{"formula": "bare monoclinic-phase HfO2 (001) substrate", "case": "surface Hf atom (bonded to 6 O, and to F of the adsorbate; 1.2 Å below the adsorbate-free surface's top heavy atom) beside intact adsorbed BF3, coverage 0.95 per nm²", "xc": "HSE06 ΔSCF on r2SCAN+rVV10 geometries", "remark": "its lab check passed, but had no case like this; the surface is metastable, as it has a lower form; partly dissociated, with a bond stretched by over 18%; its calibration, in a metal, may not carry over; at best metastable, as a reacted form is lower; a bond of the surface opens; less sure for a transition metal in a compound", "core-level Hf 4f7/2 binding energy (from the vacuum level of the adsorbate-free surface, calibrated to one measured line) [eV]": 22.27}